With HSE06-D3(BJ)//r2SCAN+rVV10, we obtain for the etch step (*O)3Si(NH2) + HF(g) + H2O(g) → (*O)3SiF + H2O(g) + NH3(g) (HF replacing NH2, with H2O as the proton's relay) on α-cristobalite SiO2(101) with 4.9 NH2 per nm² (1.63 nm² cell) (remark: r2SCAN+rVV10 missed its lab check on barriers; the surface is metastable, as it has a lower form) an activation energy from the adsorbed state of 0.86 eV, a transition-state energy minus the sum of the isolated reactant energies of -0.42 eV, an energy barrier for the back reaction from the adsorbed product complex of 1.04 eV and an overall energy barrier (largest increase from any state to a subsequent one, including desorption) of 0.86 eV.
With r2SCAN+rVV10, we obtain for the reaction Ge-H* + BCl3 → Ge-Cl* + BHCl2 (ligand's swap with surface hydrogen) on Ge(100)-2×1 with both atoms of every dimer capped by a single H (1.28 nm² cell) (remark: not checked against measurements) an activation energy from the adsorbed state of 0.47 eV, a ΔE‡ measured from the infinitely separated reactants of 0.17 eV, a reverse barrier height with respect to the products in their adsorbed state of 0.53 eV and an overall energy barrier including desorption (largest rise from any state to a later one) of 0.47 eV.